At the DFT (PBEsol) level, Ru₂Ni (I4/mmm, #139) shows a formation energy of 0.13 eV per atom.
At the HSE06 hybrid DFT level, HfZrPt₄Ni₂ (I4/mmm, #139) shows a formation energy of -1.01 eV per atom.
According to DFT (PBEsol), LiThNSe (R-3m, #166) has a formation energy of -1.71 eV per atom.
According to PET-OMat-S (machine-learned potential), MgCu₂SnSe₄ (P-42m, #111) has a formation energy of -0.51 eV per atom.
At the r2SCAN meta-GGA level, Sr₂Ca₂Cd₂As₂SbP (Cm, #8) shows a formation energy of -1.10 eV per atom.
According to PET-OMat-S (machine-learned potential), Pd₉InSn₂ (P-3m1, #164) has a formation energy of -0.50 eV per atom.
At the HSE06 hybrid DFT level, Zr₂SSeTe₂ (R3m, #160) (remark: doubtful: it includes the strain energy of another functional's geometry) shows a formation energy of -1.21 eV per atom.
According to DFT-LDA, CaLaPTe (R3m) has a formation energy of -1.58 eV per atom.
At the MACE-MPA-0 (machine-learned potential) level, Al₂BiSbO₈ (Cmmm, #65) shows a formation energy of -2.05 eV per atom.
According to HSE06 hybrid DFT, Ag2LiSb (P63/mmc) has a formation energy of -0.25 eV per atom.
According to r2SCAN meta-GGA, RuRh2Ag (P3m1) has a formation energy of 0.22 eV per atom.
At the MACE-MPA-0 (machine-learned potential) level, AlAsO4 (I41/amd) shows a formation energy of -1.88 eV per atom. In the lab, AlAsO4 (P3121) shows a formation enthalpy of -2.4721 eV/atom (298.15 K).
At the DFT (PBEsol) level, CuAl2PS2 (I-4m2) shows a formation energy of -0.74 eV per atom.
At the PET-OMat-S (machine-learned potential) level, In5ScN6 (P31m) shows a formation energy of -0.25 eV per atom.
At the PET-OMat-S (machine-learned potential) level, In₂S₂Se (Cc, #9) shows a formation energy of -0.54 eV per atom.
At the DFT (PBEsol) level, LaAl₂B₂ (P-3m1, #164) shows a formation energy of -0.12 eV per atom.
At the DFT (PBEsol) level, Y₃IrPd₂Al₃ (P-62m, #189) shows a formation energy of -0.89 eV per atom.
At the PET-OMAD-S (machine-learned potential) level, Sn₄Ge₃Pb₃ (R3m, #160) shows a formation energy of 0.15 eV per atom.
According to OFR2, Pt₃Zn₂Sb (P-3m1, #164) has a formation energy of -0.32 eV per atom.
According to r2SCAN meta-GGA, Cu2HgTiSe4 (I-42m) has a formation energy of -0.58 eV per atom.
At the SevenNet-0 (machine-learned potential) level, K₂AlH₅ (P4/mmm, #123) shows a formation energy of -0.27 eV per atom.
According to rev-vdW-DF2, TiNb₂WN₄ (Pmm2, #25) has a formation energy of -1.27 eV per atom.
At the r2SCAN+D3(BJ) level, InBrI₂ (P-1, #2) shows a formation energy of -0.97 eV per atom.
According to r2SCAN-L, MoPt₃ (P6₃/mmc, #194) (remark: doubtful: it includes the strain energy of another functional's geometry) has a formation energy of -0.21 eV per atom.
At the HSE06 hybrid DFT level, Pd₃O₄ (Cmmm, #65) shows a formation energy of -0.02 eV per atom.
At the r2SCAN meta-GGA level, LaMn₂AlGaC (P4mm, #99) (remark: doubtful) shows a formation energy of -0.35 eV per atom.
At the r2SCAN meta-GGA level, molybdenum tribromide (MoBr₃) (R-3c, #167) (remark: not the ground state; doubtful: two programs disagree under PBEsol) shows a formation energy of -0.81 eV per atom. When MoBr3 (phase not stated) is measured, the formation enthalpy is -284 kJ/mol (298 K).
According to DFT-LDA, Rb₂PdTe₂ (Immm, #71) (remark: doubtful: it includes the strain energy of another functional's geometry) has a formation energy of -0.79 eV per atom.
At the r2SCAN meta-GGA level, Fe₅Ru (Cmmm, #65) shows a formation energy of 0.03 eV per atom.
According to optB88-vdW, Sr₃Ag₂Zn₂P₄ (P-3m1, #164) (remark: doubtful: it includes the strain energy of another functional's geometry) has a formation energy of -0.77 eV per atom.
According to mBEEF, ScSb3Se6 (R3m) (remark: doubtful: it includes the strain energy of another functional's geometry) has a formation energy of -0.58 eV per atom.
According to RPA@r2SCAN, magnesium hexafluorotitanate (MgTiF₆) (Fm-3m, #225) has a formation energy of -3.60 eV per atom.